Calculated properties

compound; space group; system; method; vibrational energy ħω of S in the fixed host (lowest of three modes) [meV]; vibrational energy ħω of S in the fixed host (middle of three modes) [meV]; vibrational energy ħω of S in the fixed host (highest of three modes) [meV]
cobalt monosilicide (CoSi); No. 198; sulfur at an interstitial site, most stable site, S next to 3 Co and 2 Si, host Si displaced off the lattice sites; r2SCAN meta-GGA; 45; 59; 66
titanium (Ti); No. 194; S at a vacancy trap site, S next to 10 Ti; r2SCAN meta-GGA; 26; 29; 32
PtAl2; Fm-3m; S trapped at a vacancy of Al, S next to 4 Pt and 6 Al; r2SCAN meta-GGA; 24; 24; 24
nickel monosilicide (NiSi); No. 62; sulfur interstitial migration, at rest S takes a site of Ni and pushes that atom out, at the highest saddle for diffusion within the (100) plane, S next to 4 Si and 3 Ni, host Ni displaced off the lattice sites; r2SCAN meta-GGA; 37; 43; 50